{"compound": "trigonal zirconium(IV) selenide (ZrSe2)", "space_group": "P-3m1", "method": "AMSET without the carriers' screening of phonons (r²SCAN's bands fitted to HSE06's, with spin-orbit coupling)", "fraction of hole scattering due to polar phonons in the pure crystal at 600 K [%]": 94, "p-type power factor anisotropy at 600 K (AMSET, best-axis peak over worst-axis value at the same doping)": 1.4, "AMSET best-axis power factor S²σ at optimal hole doping at 600 K [μW/(cm K²)]": 9.6, "electrical conductivity σ computed with AMSET for 10¹⁹ cm⁻³ hole doping at 600 K [S/cm]": 36, "AMSET-calculated mobility at 600 K for a hole concentration of 10¹⁹ cm⁻³ [cm² V⁻¹ s⁻¹]": 22}
{"compound": "hexagonal KSnSb", "space_group": "P63mc", "method": "AMSET without the carriers' screening of phonons (r²SCAN's bands fitted to HSE06's, with spin-orbit coupling)", "fraction of hole scattering due to polar phonons in the pure crystal at 600 K [%]": 93, "p-type power factor anisotropy at 600 K (AMSET, best-axis peak over worst-axis value at the same doping)": 5.4, "AMSET best-axis power factor S²σ at optimal hole doping at 600 K [μW/(cm K²)]": 26.0, "electrical conductivity σ computed with AMSET for 10¹⁹ cm⁻³ hole doping at 600 K [S/cm]": 89, "AMSET-calculated mobility at 600 K for a hole concentration of 10¹⁹ cm⁻³ [cm² V⁻¹ s⁻¹]": 56}
{"compound": "TlInS2-III", "space_group": "P63/mmc", "method": "AMSET without the carriers' screening of phonons (r²SCAN's bands fitted to HSE06's, with spin-orbit coupling)", "fraction of hole scattering due to polar phonons in the pure crystal at 600 K [%]": 94, "p-type power factor anisotropy at 600 K (AMSET, best-axis peak over worst-axis value at the same doping)": 4.6, "AMSET best-axis power factor S²σ at optimal hole doping at 600 K [μW/(cm K²)]": 12.3, "electrical conductivity σ computed with AMSET for 10¹⁹ cm⁻³ hole doping at 600 K [S/cm]": 24, "AMSET-calculated mobility at 600 K for a hole concentration of 10¹⁹ cm⁻³ [cm² V⁻¹ s⁻¹]": 15}
{"compound": "MgB4", "space_group": "Pnma", "method": "AMSET without the carriers' screening of phonons (r²SCAN's bands fitted to HSE06's, with spin-orbit coupling)", "fraction of hole scattering due to polar phonons in the pure crystal at 600 K [%]": 99, "p-type power factor anisotropy at 600 K (AMSET, best-axis peak over worst-axis value at the same doping)": 2.9, "AMSET best-axis power factor S²σ at optimal hole doping at 600 K [μW/(cm K²)]": 12.1, "electrical conductivity σ computed with AMSET for 10¹⁹ cm⁻³ hole doping at 600 K [S/cm]": 84, "AMSET-calculated mobility at 600 K for a hole concentration of 10¹⁹ cm⁻³ [cm² V⁻¹ s⁻¹]": 52}
{"compound": "tetragonal Sr5Bi2O2", "space_group": "P4/mmm", "method": "AMSET without the carriers' screening of phonons (r²SCAN's bands fitted to HSE06's, with spin-orbit coupling)", "fraction of hole scattering due to polar phonons in the pure crystal at 600 K [%]": 98, "p-type power factor anisotropy at 600 K (AMSET, best-axis peak over worst-axis value at the same doping)": 1.0, "AMSET best-axis power factor S²σ at optimal hole doping at 600 K [μW/(cm K²)]": 4.8, "electrical conductivity σ computed with AMSET for 10¹⁹ cm⁻³ hole doping at 600 K [S/cm]": 57, "AMSET-calculated mobility at 600 K for a hole concentration of 10¹⁹ cm⁻³ [cm² V⁻¹ s⁻¹]": 36}
{"compound": "monoclinic ordered Hg0.5Zn0.5Te0.25Se0.75", "space_group": "C2", "method": "AMSET without the carriers' screening of phonons (r²SCAN's bands fitted to HSE06's, with spin-orbit coupling)", "fraction of hole scattering due to polar phonons in the pure crystal at 600 K [%]": 96, "p-type power factor anisotropy at 600 K (AMSET, best-axis peak over worst-axis value at the same doping)": 1.1, "AMSET best-axis power factor S²σ at optimal hole doping at 600 K [μW/(cm K²)]": 10.4, "electrical conductivity σ computed with AMSET for 10¹⁹ cm⁻³ hole doping at 600 K [S/cm]": 24, "AMSET-calculated mobility at 600 K for a hole concentration of 10¹⁹ cm⁻³ [cm² V⁻¹ s⁻¹]": 15}
{"compound": "orthorhombic sodium monophosphide (NaP)", "space_group": "P212121", "method": "AMSET without the carriers' screening of phonons (r²SCAN's bands fitted to HSE06's, with spin-orbit coupling)", "fraction of hole scattering due to polar phonons in the pure crystal at 600 K [%]": 98, "p-type power factor anisotropy at 600 K (AMSET, best-axis peak over worst-axis value at the same doping)": 2.3, "AMSET best-axis power factor S²σ at optimal hole doping at 600 K [μW/(cm K²)]": 4.4, "electrical conductivity σ computed with AMSET for 10¹⁹ cm⁻³ hole doping at 600 K [S/cm]": 7, "AMSET-calculated mobility at 600 K for a hole concentration of 10¹⁹ cm⁻³ [cm² V⁻¹ s⁻¹]": 4}
{"compound": "chalcopyrite MgSiAs2", "space_group": "I-42d", "method": "AMSET without the carriers' screening of phonons (r²SCAN's bands fitted to HSE06's, with spin-orbit coupling)", "fraction of hole scattering due to polar phonons in the pure crystal at 600 K [%]": 92, "p-type power factor anisotropy at 600 K (AMSET, best-axis peak over worst-axis value at the same doping)": 1.2, "AMSET best-axis power factor S²σ at optimal hole doping at 600 K [μW/(cm K²)]": 19.9, "electrical conductivity σ computed with AMSET for 10¹⁹ cm⁻³ hole doping at 600 K [S/cm]": 60, "AMSET-calculated mobility at 600 K for a hole concentration of 10¹⁹ cm⁻³ [cm² V⁻¹ s⁻¹]": 37}
{"compound": "tetragonal Cu2MgSiTe4", "space_group": "I-42m", "method": "AMSET without the carriers' screening of phonons (r²SCAN's bands fitted to HSE06's, with spin-orbit coupling)", "fraction of hole scattering due to polar phonons in the pure crystal at 600 K [%]": 91, "p-type power factor anisotropy at 600 K (AMSET, best-axis peak over worst-axis value at the same doping)": 1.1, "AMSET best-axis power factor S²σ at optimal hole doping at 600 K [μW/(cm K²)]": 26.5, "electrical conductivity σ computed with AMSET for 10¹⁹ cm⁻³ hole doping at 600 K [S/cm]": 103, "AMSET-calculated mobility at 600 K for a hole concentration of 10¹⁹ cm⁻³ [cm² V⁻¹ s⁻¹]": 64}
{"compound": "rhombohedral PbSb2Te4", "space_group": "R-3m", "system": "temperature: 600, bands: hse06, carriers: holes, doping: 19", "method": "AMSET without the carriers' screening of phonons (r²SCAN's bands fitted to HSE06's, with spin-orbit coupling)", "fraction of hole scattering due to polar phonons in the pure crystal at 600 K [%]": 86, "polar optical phonon scattering rate of holes in the pure crystal at 600 K [per ps]": 75.1, "S (AMSET, p = 10¹⁹ cm⁻³, T = 600 K) [μV/K]": 249}
{"compound": "chalcopyrite BeSnP2", "method": "AMSET without the carriers' screening of phonons (r²SCAN's bands fitted to HSE06's, with spin-orbit coupling)", "fraction of hole scattering due to polar phonons in the pure crystal at 600 K [%]": 91, "p-type power factor anisotropy at 600 K (AMSET, best-axis peak over worst-axis value at the same doping)": 1.1, "AMSET best-axis power factor S²σ at optimal hole doping at 600 K [μW/(cm K²)]": 44.6, "electrical conductivity σ computed with AMSET for 10¹⁹ cm⁻³ hole doping at 600 K [S/cm]": 96, "AMSET-calculated mobility at 600 K for a hole concentration of 10¹⁹ cm⁻³ [cm² V⁻¹ s⁻¹]": 60}
{"compound": "ilmenite sodium bismuthate(V)", "space_group": "R-3", "method": "AMSET without the carriers' screening of phonons (r²SCAN's bands fitted to HSE06's, with spin-orbit coupling)", "fraction of hole scattering due to polar phonons in the pure crystal at 600 K [%]": 88, "p-type power factor anisotropy at 600 K (AMSET, best-axis peak over worst-axis value at the same doping)": 2.7, "AMSET best-axis power factor S²σ at optimal hole doping at 600 K [μW/(cm K²)]": 1.6, "electrical conductivity σ computed with AMSET for 10¹⁹ cm⁻³ hole doping at 600 K [S/cm]": 0.00, "AMSET-calculated mobility at 600 K for a hole concentration of 10¹⁹ cm⁻³ [cm² V⁻¹ s⁻¹]": 0.0}
{"compound": "Cd2Zn2Te3Se", "space_group": "C2", "method": "AMSET without the carriers' screening of phonons (r²SCAN's bands fitted to HSE06's, with spin-orbit coupling)", "fraction of hole scattering due to polar phonons in the pure crystal at 600 K [%]": 95, "p-type power factor anisotropy at 600 K (AMSET, best-axis peak over worst-axis value at the same doping)": 1.0, "AMSET best-axis power factor S²σ at optimal hole doping at 600 K [μW/(cm K²)]": 11.6, "electrical conductivity σ computed with AMSET for 10¹⁹ cm⁻³ hole doping at 600 K [S/cm]": 33, "AMSET-calculated mobility at 600 K for a hole concentration of 10¹⁹ cm⁻³ [cm² V⁻¹ s⁻¹]": 21}
{"compound": "tetragonal ordered CdSn0.5Si0.5As2", "space_group": "I-4", "method": "AMSET without the carriers' screening of phonons (r²SCAN's bands fitted to HSE06's, with spin-orbit coupling)", "fraction of hole scattering due to polar phonons in the pure crystal at 600 K [%]": 90, "p-type power factor anisotropy at 600 K (AMSET, best-axis peak over worst-axis value at the same doping)": 1.1, "AMSET best-axis power factor S²σ at optimal hole doping at 600 K [μW/(cm K²)]": 36.3, "electrical conductivity σ computed with AMSET for 10¹⁹ cm⁻³ hole doping at 600 K [S/cm]": 84, "AMSET-calculated mobility at 600 K for a hole concentration of 10¹⁹ cm⁻³ [cm² V⁻¹ s⁻¹]": 52}
{"compound": "stannite Cu2ZnSiTe4", "space_group": "I-42m", "method": "AMSET without the carriers' screening of phonons (r²SCAN's bands fitted to HSE06's, with spin-orbit coupling)", "fraction of hole scattering due to polar phonons in the pure crystal at 600 K [%]": 91, "p-type power factor anisotropy at 600 K (AMSET, best-axis peak over worst-axis value at the same doping)": 1.0, "electrical conductivity σ computed with AMSET for 10¹⁹ cm⁻³ hole doping at 600 K [S/cm]": 125, "AMSET-calculated mobility at 600 K for a hole concentration of 10¹⁹ cm⁻³ [cm² V⁻¹ s⁻¹]": 78}
{"compound": "tetragonal LiCd2InTe4", "space_group": "I-42m", "method": "AMSET without the carriers' screening of phonons (r²SCAN's bands fitted to HSE06's, with spin-orbit coupling)", "fraction of hole scattering due to polar phonons in the pure crystal at 600 K [%]": 93, "p-type power factor anisotropy at 600 K (AMSET, best-axis peak over worst-axis value at the same doping)": 1.1, "AMSET best-axis power factor S²σ at optimal hole doping at 600 K [μW/(cm K²)]": 10.9, "electrical conductivity σ computed with AMSET for 10¹⁹ cm⁻³ hole doping at 600 K [S/cm]": 29, "AMSET-calculated mobility at 600 K for a hole concentration of 10¹⁹ cm⁻³ [cm² V⁻¹ s⁻¹]": 18}
{"compound": "cubic K3SbSe3", "space_group": "P213", "method": "AMSET without the carriers' screening of phonons (r²SCAN's bands fitted to HSE06's, with spin-orbit coupling)", "fraction of hole scattering due to polar phonons in the pure crystal at 600 K [%]": 96, "p-type power factor anisotropy at 600 K (AMSET, best-axis peak over worst-axis value at the same doping)": 1.0, "AMSET best-axis power factor S²σ at optimal hole doping at 600 K [μW/(cm K²)]": 0.6, "electrical conductivity σ computed with AMSET for 10¹⁹ cm⁻³ hole doping at 600 K [S/cm]": 0.00, "AMSET-calculated mobility at 600 K for a hole concentration of 10¹⁹ cm⁻³ [cm² V⁻¹ s⁻¹]": 0.0}
{"compound": "antiperovskite Sr3BiN", "method": "AMSET without the carriers' screening of phonons (r²SCAN's bands fitted to HSE06's, with spin-orbit coupling)", "fraction of hole scattering due to polar phonons in the pure crystal at 600 K [%]": 99, "p-type power factor anisotropy at 600 K (AMSET, best-axis peak over worst-axis value at the same doping)": 1.0, "AMSET best-axis power factor S²σ at optimal hole doping at 600 K [μW/(cm K²)]": 4.6, "electrical conductivity σ computed with AMSET for 10¹⁹ cm⁻³ hole doping at 600 K [S/cm]": 85, "AMSET-calculated mobility at 600 K for a hole concentration of 10¹⁹ cm⁻³ [cm² V⁻¹ s⁻¹]": 53}
{"compound": "tetragonal Ag2ZnSiTe4", "space_group": "I-4", "method": "AMSET without the carriers' screening of phonons (r²SCAN's bands fitted to HSE06's, with spin-orbit coupling)", "fraction of hole scattering due to polar phonons in the pure crystal at 600 K [%]": 92, "p-type power factor anisotropy at 600 K (AMSET, best-axis peak over worst-axis value at the same doping)": 1.2, "AMSET best-axis power factor S²σ at optimal hole doping at 600 K [μW/(cm K²)]": 18.2, "electrical conductivity σ computed with AMSET for 10¹⁹ cm⁻³ hole doping at 600 K [S/cm]": 55, "AMSET-calculated mobility at 600 K for a hole concentration of 10¹⁹ cm⁻³ [cm² V⁻¹ s⁻¹]": 34}
{"compound": "orthorhombic Sr3GeBr2", "space_group": "Immm", "method": "AMSET without the carriers' screening of phonons (r²SCAN's bands fitted to HSE06's, with spin-orbit coupling)", "fraction of hole scattering due to polar phonons in the pure crystal at 600 K [%]": 93, "p-type power factor anisotropy at 600 K (AMSET, best-axis peak over worst-axis value at the same doping)": 156.4, "AMSET best-axis power factor S²σ at optimal hole doping at 600 K [μW/(cm K²)]": 14.1, "electrical conductivity σ computed with AMSET for 10¹⁹ cm⁻³ hole doping at 600 K [S/cm]": 14, "AMSET-calculated mobility at 600 K for a hole concentration of 10¹⁹ cm⁻³ [cm² V⁻¹ s⁻¹]": 8}
{"compound": "monoclinic ordered KTe0.5Se1.5", "space_group": "P21/c", "method": "AMSET without the carriers' screening of phonons (r²SCAN's bands fitted to HSE06's, with spin-orbit coupling)", "fraction of hole scattering due to polar phonons in the pure crystal at 600 K [%]": 96, "p-type power factor anisotropy at 600 K (AMSET, best-axis peak over worst-axis value at the same doping)": 1.5, "AMSET best-axis power factor S²σ at optimal hole doping at 600 K [μW/(cm K²)]": 0.2, "electrical conductivity σ computed with AMSET for 10¹⁹ cm⁻³ hole doping at 600 K [S/cm]": 0.00, "AMSET-calculated mobility at 600 K for a hole concentration of 10¹⁹ cm⁻³ [cm² V⁻¹ s⁻¹]": 0.0}
{"compound": "orthorhombic Nb2Pd3Se8", "space_group": "Pbam", "method": "AMSET without the carriers' screening of phonons (r²SCAN's bands fitted to HSE06's, with spin-orbit coupling)", "fraction of hole scattering due to polar phonons in the pure crystal at 600 K [%]": 80, "p-type power factor anisotropy at 600 K (AMSET, best-axis peak over worst-axis value at the same doping)": 8.8, "AMSET best-axis power factor S²σ at optimal hole doping at 600 K [μW/(cm K²)]": 41.0, "electrical conductivity σ computed with AMSET for 10¹⁹ cm⁻³ hole doping at 600 K [S/cm]": 26, "AMSET-calculated mobility at 600 K for a hole concentration of 10¹⁹ cm⁻³ [cm² V⁻¹ s⁻¹]": 16}
{"compound": "tetragonal ordered CuGa0.5Al0.5Te2", "space_group": "I-4", "method": "AMSET without the carriers' screening of phonons (r²SCAN's bands fitted to HSE06's, with spin-orbit coupling)", "fraction of hole scattering due to polar phonons in the pure crystal at 600 K [%]": 91, "p-type power factor anisotropy at 600 K (AMSET, best-axis peak over worst-axis value at the same doping)": 1.0, "AMSET best-axis power factor S²σ at optimal hole doping at 600 K [μW/(cm K²)]": 26.8, "electrical conductivity σ computed with AMSET for 10¹⁹ cm⁻³ hole doping at 600 K [S/cm]": 101, "AMSET-calculated mobility at 600 K for a hole concentration of 10¹⁹ cm⁻³ [cm² V⁻¹ s⁻¹]": 63}
{"compound": "orthorhombic SrSCl", "space_group": "Immm", "method": "AMSET without the carriers' screening of phonons (r²SCAN's bands fitted to HSE06's, with spin-orbit coupling)", "fraction of hole scattering due to polar phonons in the pure crystal at 600 K [%]": 94, "p-type power factor anisotropy at 600 K (AMSET, best-axis peak over worst-axis value at the same doping)": 486.8, "AMSET best-axis power factor S²σ at optimal hole doping at 600 K [μW/(cm K²)]": 4.0, "electrical conductivity σ computed with AMSET for 10¹⁹ cm⁻³ hole doping at 600 K [S/cm]": 1, "AMSET-calculated mobility at 600 K for a hole concentration of 10¹⁹ cm⁻³ [cm² V⁻¹ s⁻¹]": 1}